InTi4O4 (C2/m); DFT-r2SCAN; volume 11.5 Å³ per atom
Cr₃GeC (Cmcm), double counting: fixed, bands: pbesol, kelvin: 600; PBEsol+DMFT at 600 K with a fixed double counting, paramagnetic; paramagnet's gap by DMFT 0.0 eV; mass enhancement by DMFT 2.08; electronic heat capacity coefficient γ by DMFT, per formula unit 32.6 mJ/(mol K²); paramagnet's largest lasting local moment along one axis by DMFT 1.17 μB; largest instantaneous local moment along one axis by DMFT 2.31 μB
HfY₂Si (P4/mbm); DFT-r2SCAN; density 6.24 g/cm³; cohesive energy 5.26 eV/atom; states at Fermi level 0.655 per eV per atom
VGa₂O₄ (Imma); r²SCAN+U+rVV10; density 5.82 g/cm³; states at Fermi level 0.045 per eV per atom
BiPt2O4 (I41/a); DFT-r2SCAN; shear modulus 50 GPa; Young's modulus 136 GPa
Ti₃O₅ (Cm); r²SCAN+U; bulk modulus 180 GPa
LaCrMoN4 (Imm2); DFT-r2SCAN; energy of formation -0.92 eV per atom
VCr₂O₅ (P1̄); r²SCAN+U; density 4.87 g/cm³; energy above competing phases 12 meV/atom
MgAl2S4 (Pc); r²SCANh; energy of formation -1.43 eV per atom
CrGe2 (I4/mcm), (101) surface; DFT-r2SCAN; work function 4.43 eV
MnYCaC₂ (101) (Pnma); DFT-r2SCAN; surface energy 1.02 J/m²
BiBaCs (Pnma); r²SCAN+rVV10; volume 49.3 Å³ per atom
Nb4VTe4 (Cm); DFT-r2SCAN; bulk modulus 54 GPa
CO₂ (P4₂/mnm); optB86b-vdW; net moment 0.00 μB per atom
Pd₁₅Ni₂Sr₇ (P3̄m1); DFT-r2SCAN; computed band gap 0.00 eV
Ir₃MgCa₄O₁₄ (R3̄m); DFT-r2SCAN; volume 12.2 Å³ per atom
Pb2Ta2O7 (Cmc21), (110) surface; DFT-r2SCAN; surface energy 0.74 J/m²
Ni₉FeY₂ (Immm); DFT-r2SCAN; shear modulus 74 GPa; Young's modulus 192 GPa
TiMnCu₄O₆ (Cm); r²SCAN+U; energy of formation -1.58 eV per atom
Nb3VN4 (P63/mmc), double counting: fixed, bands: r2scan, kelvin: 600; r²SCAN+DMFT at 600 K with a fixed double counting; magnetic ions' share of the states at the poorer edge of the gap by DMFT, taken as 0 if there is no gap or a wide band sets it 0.00 %
TaFe5C (P4/mmm); DFT-r2SCAN; bulk modulus 199 GPa
Nb₂TaC₃ (R3m); DFT-r2SCAN; energy of formation -0.66 eV per atom
orthorhombic Ba₂SiO₄; DFT-r2SCAN; computed least direct gap 5.40 eV
Ga₃MoZr (P6₂22); DFT-r2SCAN; energy of formation -0.35 eV per atom
NbTiAgO₅ (P2₁/c); DFT-r2SCAN; energy of formation -2.52 eV per atom
ScNi₃F₁₅ (R32); DFT-r2SCAN; density 2.90 g/cm³; energy above competing phases 20 meV/atom; cohesive energy 3.73 eV/atom
tetragonal InAgS₂; DFT-r2SCAN; computed band gap 0.82 eV [experiment: band gap 1.9 eV (chalcopyrite, 298 K, low-temperature form)]
Be₇Pd₈Ni (Pm3̄m); DFT-r2SCAN; volume 11.4 Å³ per atom
Ga3AlO6 (Cm); DFT-r2SCAN; density 5.42 g/cm³; energy above competing phases 5 meV/atom; cohesive energy 5.30 eV/atom
CrTi₃C₄ (Pm3̄m); DFT-r2SCAN; largest atomic moment 1.80 μB; magnetisation 0.00 T; size of the spin polarisation at Fermi level 0.00 %; lead of parallel spins over the best other order -182 meV per magnetic atom
Ca2CoO4 (Fddd); DFT-r2SCAN; largest atomic moment 2.96 μB; magnetisation 0.00 T; lead of parallel spins over the best other order -36 meV per magnetic atom
AlPt₂Mn₂Si (101̄) (P2₁/m); DFT-r2SCAN; surface energy 1.36 J/m²